DFT results

The point defect La(Si) in 3C-SiC (charge -1, no free-carrier scattering, 1e20 defects/cm³) was studied in HSE06 (partly with r²SCAN force constants) + T-matrix and Boltzmann transport (remark: the same calculation in r2SCAN missed its lab check on dopants that give free carriers; the defect's scattering is probably a little low; may not be converged in the phonon mesh; from a small supercell, whose images affect the defect strongly), where its κ_lat at room temperature with boundary scattering (L = 20 nm) equals 30.7 W/(m K), its κ_lat at room temperature with boundary scattering (L = 100 nm) equals 66.8 W/(m K) and its κ_lat at room temperature with boundary scattering (L = 1000 nm) equals 101 W/(m K).
The point defect Si(In) in zinc-blende InP (charge +1, no free-carrier scattering) was studied in HSE06 (partly with r²SCAN force constants) + T-matrix and Boltzmann transport (remark: the same calculation in r2SCAN missed its lab check on dopants that give free carriers; the defect's scattering is probably a little low), where its lattice heat conductivity for 1 × 10¹⁷ defects per cubic centimetre at room temperature equals 71.6 W/(m K), its lattice component of the thermal conductivity at room temperature with 1 × 10¹⁸ defects per cm³ equals 70.2 W/(m K), its lattice thermal conductivity at room temperature for a defect concentration of 1 × 10¹⁹ cm⁻³ equals 60.9 W/(m K), its κL at room temperature with 1 × 10²⁰ defects/cm³ equals 33.8 W/(m K) and its lattice thermal conductivity at room temperature for a defect concentration of 1 × 10²¹ cm⁻³ equals 13.6 W/(m K).
Within HSE06 (partly with r²SCAN force constants) + T-matrix and Boltzmann transport, Zn on Be's site in wurtzite BeO (P63mc) (charge -2, no free-carrier scattering, averaged over directions) (remark: the same calculation in r2SCAN missed its lab check on dopants that give free carriers; the defect's scattering is probably a little low) is found to have a lattice heat conductivity for 1 × 10¹⁷ defects per cubic centimetre at room temperature of 381 W/(m K), a lattice component of the thermal conductivity at room temperature with 1 × 10¹⁸ defects per cm³ of 368 W/(m K), a lattice thermal conductivity at room temperature for a defect concentration of 1 × 10¹⁹ cm⁻³ of 286 W/(m K), a κL at room temperature with 1 × 10²⁰ defects/cm³ of 111 W/(m K) and a lattice thermal conductivity at room temperature for a defect concentration of 1 × 10²¹ cm⁻³ of 29.1 W/(m K).
Within HSE06 (partly with r²SCAN force constants) + T-matrix and Boltzmann transport, the point defect Ti(Ga) in ZnInGaO4 (R3m, no. 160) (ordered model, charge +1, no free-carrier scattering, 1e20 defects/cm³) (remark: the same calculation in r2SCAN missed its lab check on dopants that give free carriers; the defect's scattering is probably a little low; the real, disordered material conducts heat much less well) is found to have a 300 K lattice thermal conductivity k⊥c of 27.4 W/(m K) and a lattice contribution to the thermal conductivity in the c direction at room temperature of 19.2 W/(m K).
Fe on C's site in C (Fd-3m) (neutral) was studied in PBEsol (partly with r²SCAN force constants) + T-matrix and Boltzmann transport (remark: the same calculation in r2SCAN missed its lab check; from a small supercell, whose images affect the defect strongly), where its lattice heat conductivity for 1 × 10¹⁷ defects per cubic centimetre at room temperature equals 2290 W/(m K), its lattice component of the thermal conductivity at room temperature with 1 × 10¹⁸ defects per cm³ equals 2150 W/(m K), its lattice thermal conductivity at room temperature for a defect concentration of 1 × 10¹⁹ cm⁻³ equals 1560 W/(m K) and its κL at room temperature with 1 × 10²⁰ defects/cm³ equals 632 W/(m K).
Within HSE06 (partly with r²SCAN force constants) + T-matrix and Boltzmann transport, interstitial P in BN (F-43m) (charge +3, no free-carrier scattering, 1e20 defects/cm³) (remark: the same calculation in r2SCAN missed its lab check on dopants that give free carriers; the defect's scattering is probably a little low; from a small supercell, whose images affect the defect strongly) is found to have a lattice thermal conductivity κL at room temperature with the defect modeled as a massless force-constant perturbation of 364 W/(m K).
The point defect Fe(i) in 2H-AlN (charge +2, no free-carrier scattering, averaged over directions) was studied in PBEsol (partly with r²SCAN force constants) + T-matrix and Boltzmann transport (remark: the same calculation in r2SCAN missed its lab check on dopants that give free carriers; the defect's scattering is probably a little low), where its lattice heat conductivity for 1 × 10¹⁷ defects per cubic centimetre at room temperature equals 312 W/(m K), its lattice component of the thermal conductivity at room temperature with 1 × 10¹⁸ defects per cm³ equals 308 W/(m K), its lattice thermal conductivity at room temperature for a defect concentration of 1 × 10¹⁹ cm⁻³ equals 275 W/(m K), its κL at room temperature with 1 × 10²⁰ defects/cm³ equals 155 W/(m K) and its lattice thermal conductivity at room temperature for a defect concentration of 1 × 10²¹ cm⁻³ equals 49.8 W/(m K).
Within PBEsol (partly with r²SCAN force constants) + T-matrix and Boltzmann transport, the point defect P(O) in alpha-Al2O3 (charge -1, no free-carrier scattering, 1e20 defects/cm³) (remark: the same calculation in r2SCAN missed its lab check on dopants that give free carriers; the defect's scattering is probably a little low) is found to have a 300 K lattice thermal conductivity k⊥c of 27.0 W/(m K) and a lattice contribution to the thermal conductivity in the c direction at room temperature of 27.2 W/(m K).
The point defect Ga(Sn) in rutile SnO2 (charge -1, no free-carrier scattering, 1e20 defects/cm³, averaged over directions) was studied in r²SCAN + T-matrix and Boltzmann transport (remark: this method missed its lab check on dopants that give free carriers; the defect's scattering is probably a little low), where its κ_lat at room temperature with boundary scattering (L = 20 nm) equals 11.5 W/(m K), its κ_lat at room temperature with boundary scattering (L = 100 nm) equals 22.0 W/(m K) and its κ_lat at room temperature with boundary scattering (L = 1000 nm) equals 34.6 W/(m K).
The point defect Mo(Ga) in corundum-type Ga2O3 (charge +3, no free-carrier scattering, 1e20 defects/cm³) was studied in PBEsol (partly with r²SCAN force constants) + T-matrix and Boltzmann transport (remark: the same calculation in r2SCAN missed its lab check on dopants that give free carriers; the defect's scattering is probably a little low; the change in the bonds probably reaches beyond the atoms calculated), where its 300 K lattice thermal conductivity k⊥c equals 12.2 W/(m K) and its lattice contribution to the thermal conductivity in the c direction at room temperature equals 12.8 W/(m K).
The point defect Ga(Ge) in zinc-blende GeSi (F-43m, no. 216) (ordered model, charge -1, no free-carrier scattering) was studied in PBEsol (partly with r²SCAN force constants) + T-matrix and Boltzmann transport (remark: the same calculation in r2SCAN missed its lab check on dopants that give free carriers; the real, disordered material conducts heat much less well), where its lattice heat conductivity for 1 × 10¹⁷ defects per cubic centimetre at room temperature equals 109 W/(m K), its lattice component of the thermal conductivity at room temperature with 1 × 10¹⁸ defects per cm³ equals 109 W/(m K), its lattice thermal conductivity at room temperature for a defect concentration of 1 × 10¹⁹ cm⁻³ equals 108 W/(m K), its κL at room temperature with 1 × 10²⁰ defects/cm³ equals 98.9 W/(m K) and its lattice thermal conductivity at room temperature for a defect concentration of 1 × 10²¹ cm⁻³ equals 67.0 W/(m K).
Within HSE06 (partly with r²SCAN force constants) + T-matrix and Boltzmann transport, the point defect Sc(Mg) in MgO (Fm-3m, no. 225) (charge +1, no free-carrier scattering, 1e20 defects/cm³) (remark: the same calculation in r2SCAN missed its lab check on dopants that give free carriers) is found to have a κ_lat at room temperature with the defects modeled as pure mass disorder of 50.0 W/(m K).
Within PBEsol (partly with r²SCAN force constants) + T-matrix and Boltzmann transport, the point defect Li(i) in diamond-cubic Ge (Fd-3m, no. 227) (charge +1, no free-carrier scattering, 1e20 defects/cm³) (remark: the same calculation in r2SCAN missed its lab check on dopants that give free carriers; the host's gap nearly or wholly closes in this functional) is found to have a lattice thermal conductivity κL at room temperature with the defect modeled as a massless force-constant perturbation of 45.4 W/(m K).